DFT results

We ran HSE06 ΔSCF on r²SCAN+rVV10 geometries on a surface Ga atom (bonded to 3 N, and to N of the adsorbate; level with the adsorbate-free surface's top heavy atom; Ga-N 1.87 to 1.96 Å, Ga-adsorbate N 2.01 Å) beside intact adsorbed Ti(NMe2)4 on clean GaN(10-10) (adsorption density 1.01 nm⁻²) (remark: its lab check passed, but had no case like this; partly dissociated, with a bond stretched by over 18%; its calibration, in a metal, may not carry over) and found that its core-level Ga 2p3/2 binding energy (from the vacuum level of the adsorbate-free surface, calibrated to one measured line) is 1121.48 eV. We ran r²SCAN ΔSCF on r²SCAN+rVV10 geometries on a surface Ga atom (bonded to 3 O, and to O of the adsorbate; level with the adsorbate-free surface's top heavy atom) beside the adsorbed product of the step H2O → OH* + H* (H2O dissociates at a bond to H) on pristine β-Ga2O3(010) (adsorption density 0.73 nm⁻²) (remark: its lab check passed, but had no case like this; the surface is metastable, as it has a lower form; its calibration, in a metal, may not carry over; the product may have lower forms) and found that its core-level Ga 2p3/2 binding energy (from the vacuum level of the adsorbate-free surface, calibrated to one measured line) is 1123.30 eV.